{"compound": "Pb3S2Se", "space_group": "I4/mmm", "method": "GGA-PBEsol", "remark": "without LO-TO splitting", "highest Γ-point phonon frequency [cm-1]": 184}
{"compound": "Ti₂WSi₆", "space_group": "C2/m", "method": "PET-MAD-S 1.6 (machine-learned potential)", "remark": "without LO-TO splitting", "highest Γ-point phonon frequency [cm-1]": 393}
{"compound": "HfZrTiN₃", "space_group": "Imm2", "method": "PET-MAD-S 1.6 (machine-learned potential)", "remark": "without LO-TO splitting", "highest Γ-point phonon frequency [cm-1]": 549}
{"compound": "ordered KCl₀.₆Br₀.₄", "space_group": "C2/m", "method": "PET-MAD-S 1.6 (machine-learned potential)", "remark": "without LO-TO splitting", "highest Γ-point phonon frequency [cm-1]": 156}
{"compound": "CoPt", "space_group": "Pmma", "method": "GGA-PBEsol", "remark": "without LO-TO splitting", "highest Γ-point phonon frequency [cm-1]": 242}
{"compound": "RuFe₂Ni", "space_group": "P4/mmm", "method": "PET-OMat-S (machine-learned potential)", "remark": "without LO-TO splitting", "highest Γ-point phonon frequency [cm-1]": 250}
{"compound": "Ba₂Ca₅", "space_group": "C2/m", "method": "PET-OMat-S (machine-learned potential)", "remark": "without LO-TO splitting", "highest Γ-point phonon frequency [cm-1]": 141}
{"compound": "Cu2NiSn", "space_group": "Cmcm", "method": "MACE-MPA-0 (machine-learned potential)", "remark": "without LO-TO splitting", "highest Γ-point phonon frequency [cm-1]": 206}
{"compound": "Co₂Cu", "space_group": "P-3m1", "method": "MACE-MPA-0 (machine-learned potential)", "remark": "without LO-TO splitting", "highest Γ-point phonon frequency [cm-1]": 246}
{"compound": "C (carbon)", "space_group": "R-3m", "method": "rVV10", "remark": "without LO-TO splitting", "highest Γ-point phonon frequency [cm-1]": 1563, "experiment": "C (diamond, Fd-3m): highest zone-centre phonon 1332 cm⁻¹ (single crystal, T2g, Raman)"}
{"compound": "In₃Al₂As₄Sb", "space_group": "R3m", "method": "GGA-PBE", "remark": "without LO-TO splitting", "highest Γ-point phonon frequency [cm-1]": 338}
{"compound": "NbRu₂Al", "space_group": "P4/mmm", "method": "PET-MAD-S 1.6 (machine-learned potential)", "remark": "without LO-TO splitting", "highest Γ-point phonon frequency [cm-1]": 370}